Computed values

Crystal & System & Functional & Remark & Result \\
\hline
isolated neutral H–Mn diatomic system & energy: CM frame, scattering: classical, potential: repulsive part, state: lowest found & scalar-relativistic MP2 & not checked against measurements; less sure, as one determinant describes the pair poorly & diffusion cross-section Q⁽¹⁾ at E = 100 eV 0.765 Å²; diffusion cross-section Q⁽¹⁾ at E = 300 eV 0.353 Å²; diffusion cross-section Q⁽¹⁾ at E = 1000 eV 0.119 Å²; diffusion cross-section Q⁽¹⁾ at E = 3000 eV 0.0335 Å² \\
isolated neutral Kr–Ag diatomic system & energy: CM frame, scattering: classical, potential: repulsive part, state: lowest found & scalar-relativistic CCSD(T) & not checked against measurements; less sure, as one determinant describes the pair poorly & diffusion cross-section Q⁽¹⁾ at E = 1000 eV 1.72 Å²; diffusion cross-section Q⁽¹⁾ at E = 3000 eV 0.894 Å² \\